gas-phase dissociative ionization e⁻ + nPr → CH3CH2CH + H⁺ + 2 e⁻, parent molecule: propyl radical / ωB97M-V//ωB97X-D3(BJ) (remark: not checked against measurements; a ground state's spin is unsure) / 0 K thermochemical limit for the reaction: 18.06 eV
gaseous SiH3(NEtMe)⁺, doublet, cation of: (ethylmethylamino)silane / ωB97X-D3(BJ) / Hirshfeld atomic charge of Si: 0.47 e / charge from Hirshfeld population analysis on each terminal H bound to the central Si: -0.03 e / Hirshfeld group charge of the methylethylamido (NMeEt) ligand: 0.62 e / integrated spin density on the Si atom (Hirshfeld partitioning): 0.04 / spin population (Hirshfeld) of each terminal hydrogen attached to the central silicon: 0 / NEtMe spin population (Hirshfeld): 0.92